Calculated properties

[r2SCAN] Ti3OsIr [P4/mmm, no. 123]: bulk modulus K = 217 GPa
[r2SCAN] ZrSi2N4 [P-3m1, no. 164]: bulk modulus K = 99 GPa
[r2SCAN] fluorite-type CoSi2 [Fm-3m]: bulk modulus K = 198 GPa; vs experimental value: CoSi2 (Fm-3m): bulk modulus 158 GPa (298 K, 660 Å film on Si(100), from fitted C11 and C12, Brillouin scattering)
[r2SCAN] Hg15Ni13O28 [P-3]: bulk modulus K = 126 GPa
[r²SCAN+U] CrOsO4 [I41md]: bulk modulus K = 237 GPa
[r2SCAN] La5Ti4N10 [I4/mmm]: bulk modulus K = 149 GPa
[r²SCAN+U+rVV10] Fe8O9(OH)6 [C2/m, no. 12]: bulk modulus K = 102 GPa
[r2SCAN] Ta11Au2C9 [R-3m, no. 166]: bulk modulus K = 284 GPa
[r2SCAN] Na2Ni3Mn2Sn2O10 [P-1, no. 2]: bulk modulus K = 136 GPa
[r²SCAN+U] CuPdO2 [I41/amd, no. 141]: bulk modulus K = 172 GPa
[r2SCAN] MgB2O4 [P21/c, no. 14]: bulk modulus K = 162 GPa
[r2SCAN] NdMnGe [P4/nmm, no. 129]: bulk modulus K = 76 GPa
[r²SCAN+U] Ca2Cu3Mn3Ti2Tc6O24 [P2]: bulk modulus K = 213 GPa
[r²SCAN+U+rVV10] FeWO4Cl [P4/nmm, no. 129]: bulk modulus K = 46 GPa
[r²SCAN+rVV10] Sr3As4O12Br2 [R-3]: bulk modulus K = 67 GPa
[r2SCAN] Mo5B3 [I4/mcm, no. 140]: bulk modulus K = 310 GPa
[r2SCAN] CoNiPd4Si3 [Amm2, no. 38]: bulk modulus K = 172 GPa
[r²SCAN+U] Fe2V2O7 [C2/c]: bulk modulus K = 61 GPa
[r2SCAN] Nb2VCrAs4 [P2/m, no. 10]: bulk modulus K = 120 GPa
[r²SCAN+U] CaFeMoO4 [Pmc21, no. 26]: bulk modulus K = 173 GPa
[r2SCAN] V3O4 [I4132]: bulk modulus K = 162 GPa
[r2SCAN] BC3N [R3m, no. 160]: bulk modulus K = 420 GPa
[r2SCAN] WCo2B [Cmcm, no. 63]: bulk modulus K = 340 GPa
[r²SCAN+rVV10] AgSbTeSe [P3m1]: bulk modulus K = 55 GPa